Simulation summary

* orthorhombic AgC₂N₃ (Pnma, No. 62), (001) biaxial strain, ε = +2%: DFT (PBEsol) calculated smallest direct gap 3.578 eV
* orthorhombic Pb₂HgS₃ (Cmcm, No. 63): DFT-LDA (remark: doubtful: the gap is so narrow that the bands may be crossed or inverted) calculated smallest direct gap 0.836 eV
* tetragonal Zn₄As₂IBr (I4̄, No. 82), (100) biaxial strain, ε = -0.8%: DD-r2SCANH calculated smallest direct gap 2.583 eV
* cubic Hf₃TiO₈ (P4̄3m, No. 215): DFT-LDA calculated smallest direct gap 3.506 eV
* Sr5AsP7 (Cm): HSE06 hybrid DFT calculated smallest direct gap 1.903 eV
* monoclinic Cu₂Al₂S₃Te (C2, No. 5), (100) biaxial strain, ε = +0.75%: DSH calculated smallest direct gap 2.913 eV
* rhombohedral MgZn₄Se₂Te₃ (R3m, No. 160), -2% [11̄00] uniaxial strain: HSE06 hybrid DFT calculated smallest direct gap 1.491 eV, energy relative to the unstrained cell 2.144 meV/atom, uniaxial stress, positive in tension -1.237 GPa
* Ga3B2Sb5 (R3m): HISS+SOC (remark: doubtful: the gap is so narrow that the bands may be crossed or inverted) calculated smallest direct gap 0.030 eV
* orthorhombic HgZn₂S₃ (Imm2, No. 44): M06-2X calculated smallest direct gap 4.722 eV
* tetragonal Ag₂GaScS₄ (I4̄, No. 82), at the lattice parameters of Ag₂GaAlS₄: HSE06 hybrid DFT calculated smallest direct gap 3.171 eV
* tetragonal Al₂BP₂As (I4̄m2, No. 119), +2% [100] uniaxial strain: WC calculated smallest direct gap 0.647 eV
* monoclinic Sb₂S₃ (P2₁/c, No. 14), (010) biaxial strain, ε = -1.6%: HISS+SOC calculated smallest direct gap 2.462 eV [experiment: unstrained Sb2S3 (Pnma): smallest direct gap = 1.72 eV (single crystal, optical absorption)]